{"formula": "K2CuH2F8", "sg": "#14", "xc": "r²SCAN", "pressure derivative of the band gap [meV/GPa]": -7.9, "calculated hydrostatic deformation potential of the gap (dE_g/dlnV) [eV]": 0.14, "calculated direct band gap deformation potential ∂E_g,dir/∂ln V [eV]": 0.09, "logarithmic volume derivative of the magnetic moment": 0.02, "bulk modulus under hydrostatic loading [GPa]": 18.1}